ordered InSe0.5S0.5, two-dimensional (2D) nanosheet, under an in-plane biaxial strain of +1.2%; DFT (PBEsol); average nearest-neighbor distance ⟨d_NN⟩: 2.591 Å; thickness excluding van der Waals radii: 5.197 Å; smallest first-neighbour distance of indium: 2.548 Å; longest In bond length in the first coordination shell: 2.778 Å
InAlO3 (space group R3c), on the lattice of GaAlO3; DFT (PBEsol); average nearest-neighbor distance ⟨d_NN⟩: 1.862 Å; average nearest-neighbor distance at the 6-coordinate In site: 2.144 Å
trigonal ordered ZrSe0.5Te1.5 (space group P3m1, No. 156), cell parameters taken from Mo2SeTe3; PBE+D3(BJ); average nearest-neighbor distance ⟨d_NN⟩: 2.781 Å; average nearest-neighbor distance at the 6-coordinate Zr site: 2.805 Å
monoclinic NiPt2PdSi4 (space group Pm, No. 6), cell parameters taken from CoPt2NiSi4; DFT (r2SCAN); average nearest-neighbor distance ⟨d_NN⟩: 2.339 Å; average nearest-neighbor distance at the 10-coordinate Pd site: 2.575 Å